First-principles data

Cr4MgS8 (space group #166) | HISS | electronic DOS in a window of about ±0.4 eV centered on the Fermi energy: 0.080 states/eV per atom | spin polarization P close to the Fermi level: 73.34 % | highest spin moment of any atom: 3.000 Bohr magnetons